Computed values

| formula | system | functional | product-state bond length of the newly formed Si–Si bond [angstrom] | new Si-Cl bond length in the product [angstrom] |
|---|---|---|---|---|
| Cl-covered Si(001)-2×1, strained by −1.5% in its plane | reaction SiCl2(g) + Cl* → SiCl3* (insertion in a surface bond) at a surface Si atom, 2.29 nm² cell | r2SCAN+rVV10 | 2.36 | 2.04 |